α-cristobalite SiO2(101) surface with 4.9 single silanol groups per nm², band of the Si-O stretch of O bonded to Si and Zr (one mode per cell) at the reacting site after the step Zr-O-H* + Hf(NMe2)4 → Zr-O-Hf(NMe2)3* + HNMe2 (earlier: ZrCl4 binds at O-H and loses Cl as HCl, then H2O replaces the grafted group's Cl with OH, releasing HCl (three times)), 1.6 nm² per periodic cell by rev-vdW-DF2 (remark: not checked against measurements; the product may have lower forms) -> infrared intensity (per cell, field normal to the surface) 290 km/mol
non-crystalline In-Zn oxide of metal composition In:Zn = 2:1, In atom (bonded to 6 O at 2.17 to 2.33 Å), pristine, quenched model 4 by LAK on r2SCAN geometries (remark: such values missed their lab check, which had only other elements; a learned potential made the glass) -> quadrupole coupling C_Q of ¹¹⁵In -148 MHz
step H2O* + Cl* → HCl* + OH* on Ru(0001) with a preadsorbed Cl coverage of 5.9 nm⁻², slab cell with a surface area of 1.02 nm² by r2SCAN+rVV10//rev-vdW-DF2 (remark: the same calculation in rev-vdW-DF2 missed its lab check on clean surfaces' barriers; the clean surface's value is doubtful) -> energy of the transition state less that on the clean surface, both relative to the gas 0.56 eV
zinc-blende GaAs [F-43m], Si on Ga's site next to a vacancy of As, charge +1, spin 1/2, about Cs symmetry, nucleus: Si with 3 As at 2.39 Å, part of the defect and with the most spin by DD-PBE0 on HSE06 geometries (remark: this charge is never the stable one; the isotropic part lacks core polarization) -> isotropic ²⁹Si hyperfine coupling a -494 MHz, axial ²⁹Si hyperfine coupling b (A∥ = a + 2b) -38.8 MHz